Simulation summary

Ag2CdSnS4 (Pm) by HSE06 → average volume per atom 25.4 Å³/atom
HfZr2PtS8 (C2/m) by r2SCAN → min. optical phonon freq. at Γ (imag. as negative) -83.82 cm^-1
PbBiO2I (I4mm) by PBEsol → optical transition energy (median) 4.878 eV
NaAgTe (F-43m) by PBEsol (remark: without LO-TO splitting) → highest optical phonon frequency at Γ 189 cm^-1
Ca2Zn2SiGe (P-6m2) by r2SCAN → N(E) within ~0.2 eV of E_F 0.196 states/eV per atom, VRH shear modulus G 47.34 GPa, modulus of elasticity (Hill average) 111.8 GPa, elastic stiffness constant C11 162.7 GPa, elastic stiffness constant C12 29.89 GPa, elastic stiffness constant C13 27.52 GPa
PbSi5C6 (P31m) by PBEsol → average volume per atom 11.4 Å³/atom
Rb2H2Te (C2/c), -0.8% (100) biaxial strain by PBEsol (remark: without LO-TO splitting) → highest optical phonon frequency at Γ 4047 cm^-1
ZrMoSe3Te (P3m1), +1% biaxial (0001) strain at constant perpendicular cell length by r²SCAN+rVV10 → mean nearest-neighbour (NN) spacing 2.656 Å, minimum first-shell coordination distance d_min of Te 2.897 Å, d_max from Te to its first coordination shell 2.897 Å
Ag2AlBTeSe3 (P1) by r2SCAN → enthalpy of formation -0.35 eV/atom
Li3CaRu2Ga6 (R3m) by SOGGA → average volume per atom 16.4 Å³/atom
In2SnTe4S (P1) by PBEsol → density 5.176 g/cm³, mean nearest-neighbour (NN) spacing 2.674 Å, a-axis length 6.559 Å, cell length b 7.024 Å, c lattice constant 7.095 Å, average distance from S to its 2 nearest neighbors 2.518 Å
KAgC2 (P4/mmm), -0.75% (110) biaxial strain by HSE06 → a-axis length 4.303 Å, c lattice constant 5.277 Å, density 2.906 g/cm³, mean nearest-neighbour (NN) spacing 1.895 Å, minimum first-shell coordination distance d_min of K 3.090 Å, d_max from K to its first coordination shell 3.119 Å
Ti2TaSn (Cmcm) by HSE06 → enthalpy of formation -0.31 eV/atom
V6Mo3MnCr2 (Cmmm), +1.2% uniaxial strain parallel to [010] by PBEsol → average volume per atom 12.9 Å³/atom
LaAg2Al2 (I4/mmm) by MACE-MPA-0 (machine-learned potential) (remark: without LO-TO splitting) → highest optical phonon frequency at Γ 296 cm^-1
Hf2NbTiN4 (Pmm2) by PBEsol (remark: without LO-TO splitting) → highest optical phonon frequency at Γ 602 cm^-1